Computed values

r²SCAN run on BaYPd2Ga2 (P-3m1), (11-20) surface, t_film = 6.8 Å finished: work function φ = 3.15 eV